Calculated properties

According to ωB97X-D3(BJ), Ga(C2H5)3 + N2H4 → Ga(NH2NH)(C2H5)2 + C2H6 (gas-phase protonolysis) has a length of the reacting Ga–C bond in the first reactant of 1.98 Å, a Mayer's bond order for the reacting gallium-carbon bond in the first-listed reactant of 1.01, a net charge on the Ga atom in reactant 1 by Hirshfeld partitioning of 0.50 e, a length of the reacting H–N bond in the second reactant of 1.02 Å and a H-N Mayer BO (reacting bond, reactant 2) of 0.99.
At the r2SCAN on HSE06 geometries level, the complex formed by a N interstitial and substitutional Ge in Si (charge 0, spin 1/2, about Cs symmetry, nucleus: Si with 4 Si at 2.33 to 2.36 Å, 3.73 Å from the atom with the most spin, mean of 2 alike) (remark: the isotropic part lacks core polarization) shows an isotropic ²⁹Si hyperfine parameter A_iso of -23.9 MHz and a silicon-29 dipolar hyperfine coupling constant (A∥ − A_iso)/2 of -3.42 MHz.
At the transition-state theory on optB88-vdW//r2SCAN+rVV10 level, the reaction [C5H7O2]* + Ru(PhEt)(Et-chd) → [C5H7O2]Ru(PhEt)* + Et-chd (Ru(PhEt)(Et-chd) = (1-ethyl-1,4-cyclohexadiene)(ethylbenzene)ruthenium) at a full inhibitor layer of acetylacetone (enol) (bound by Hacac → C5H7O2* + ½ H2; 2.5 per nm²) on bare ruthenium(0001) (1.57 nm² slab cell, gas phase at 10 Pa) (remark: not checked against measurements; from a constrained structure, not a true saddle; the constraint may raise the top; the true top may be higher; with estimated vibrations) shows an activation energy of the reaction from the adsorbed state, from the local Arrhenius slope at 250 °C of 2.52 eV, a log10(k/s⁻¹) from the adsorbed state at 250 °C of -9.2 and a log10 of the reactive sticking probability at 250 °C of -17.5.
According to ωB97M-V/SMD//B3LYP-D4 with no outer waters, the [Ru(N2H4)(H2O)5]³⁺ complex in water (octahedral, doublet, ligand bound by 1 amine N; ligand, in any protonation state: hydrazine) has an intrinsic atomic orbital partial charge on ruthenium of 1.39 e, an IAO-derived net charge of bound N2H4 of 0.46 e, a mean IAO fragment charge per aquo ligand of 0.23 e, an IAO charge on the most positive H of 0.458 e and a spin population ρ_s(Ru) of 0.94.